Calculated properties

When NaBa2Ag2 (space group P4/mbm) is calculated with r2SCAN meta-GGA, the magnitude of the Ba quadrupole coupling constant is 24.3 MHz, the frequency of the uppermost Ba NQR line is 12.1 MHz, the silver electric field gradient (Vzz) is 4.24 ×10²¹ V/m² and the quadrupole asymmetry parameter for silver is 0.81.